Simulation summary

ordered Cd0.8Hg0.2Se [I-4m2], (100) facet, thickness t = 8.6 Å / DFT (LDA) / ionization potential 5.79 eV
ordered Sn0.5Ge0.25Si0.25 [I-42d], (110) facet, 4.3 Å film with H-terminated surfaces / DFT-r2SCAN / ionization potential 5.07 eV
EuAuAs [P63/mmc], (11-20) surface, 8.8 Å film / DFT-HSE06 / ionization potential 3.66 eV
CdGa4Sb4S [R3m], (11-20) facet, thickness t = 6.4 Å / DFT-PBEsol / ionization potential 4.80 eV